DFT results

Calculations on a 2-atom Sn cluster on TiN(111) capped by 1 ML O occupying the N sites of the following layer (most stable of the structures adsorbed flat) with r²SCAN+rVV10 (remark: an idealized termination) yield a shortest Sn-Sn distance within the cluster of 3.76 Å, a shortest distance to a surface O atom of 2.12 Å, a net Bader charge on the cluster of 2.73 e, a net Hirshfeld spin moment on the cluster of 0.0 μB and an adhesion energy against the free cluster frozen in this shape (positive if bound) of 4.17 eV. With r²SCAN+rVV10, we obtain for Sn5 supported on trimethylsilylated α-cristobalite SiO<sub>2</sub>(101) with OSiMe3 and OH surface densities of 2.4 and 2.4 nm⁻², respectively (most stable of the structures adsorbed flat) (remark: the flat form isn't level) a shortest Sn-Sn distance within the cluster of 2.77 Å, a shortest distance to a surface H atom of 3.03 Å, a net Bader charge on the cluster of 0.09 e, a net Hirshfeld spin moment on the cluster of 0.0 μB and an adhesion energy against the free cluster frozen in this shape (positive if bound) of 0.45 eV.